Calculated properties

r2SCAN predicts that a neutral vacant I site (VI) (2-fold site) in a sheet of YI3 (yttrium(III) iodide) (32-atom cell) has a net spin moment of the cell of 1 μB and a largest spin moment on one atom of 0.160 μB.

optPBE-vdW predicts that a neutral Na-on-Hf antisite (NaHf) in NaBiHf2O6 (space group C2/m, No. 12) (30-atom cell) (remark: doubtful) has a net spin moment of the cell of 0.333 μB and a largest spin moment on one atom of 0.057 μB.

MVS gives a neutral vacant P site (VP) (next to 4 Al) in GaAl2P3 (space group P63mc, No. 186) (36-atom cell) a net spin moment of the cell of 1.016 μB and a largest spin moment on one atom of 0.076 μB.

PBEsol gives a Zn-for-Ge substitution (ZnGe) in GeS2 (germanium(IV) sulfide) (space group I-42d, No. 122) (1 in 10) (remark: doubtful: the moment doesn't fit the electron count, so bands are partly filled on this k-mesh) a net spin moment of the cell of 1.4 μB and a largest spin moment on one atom of 0.148 μB.